We ran PBEsol on rhodium aluminide (Pm-3m) (in tension along [111], other stresses relaxed) (remark: not checked against measurements; in r2SCAN an instability sets in before the peak) and found that its engineering tensile strain at peak stress is 25 %.

We ran r2SCAN on metallic rhodium (Fm-3m) (in tension along [221], other stresses relaxed) (remark: not checked against measurements; in r2SCAN an instability sets in before the peak) and found that its engineering tensile strain at peak stress is 10 %.

We ran PBEsol on RuO2 (P42/mnm) (rutile-type structure, in tension along [001], other stresses relaxed) (remark: not checked against measurements; in r2SCAN an instability sets in before the peak) and found that its engineering tensile strain at peak stress is 20 %.

When NbC (Fm-3m) (in tension along [111], other stresses relaxed) is calculated with r2SCAN (remark: not checked against measurements; in r2SCAN an instability sets in before the peak), the engineering tensile strain at peak stress is 32.5 %.